Q: What does r2SCAN give for interstitial Mn diffusion in trigonal Ta2N (space group P-31m, no. 162)?
A: The Bader charge on Mn in the most stable configuration is -1.11 e, the Mn magnetic moment in the lowest-energy configuration is 0.0 μB, the relaxation volume Ω_rel of the lowest-energy state is 14.8 Å^3, the shortest Mn-N distance in the lowest-energy state is 2.11 angstrom and the shortest Mn-Ta distance in the lowest-energy state is 2.33 angstrom.

Task: estimate the r2SCAN+rVV10 result for the etch step (*Ge)2(*GeH)SiF + HF(g) → (*Ge)(*GeH)SiF2 + *GeH (HF breaking the Si-Ge back bond; Ge in place of three of the site's Si neighbours) on silicon (100)-(2×1) with a single hydrogen on each dimer atom (1.18 nm² cell) (remark: this method missed its lab check on barriers).
Answer: intrinsic activation energy (relative to the adsorbed reactant) 1.47 eV, energy of the TS referenced to the separated reactants 1.10 eV and reverse barrier 1.86 eV